Calculated properties

triclinic CaBi30TcSe40S8 (space group P1, No. 1) by r2SCAN+rVV10 (remark: the magnetic order is undecided) -> magnetization M 0.04 μ_B/atom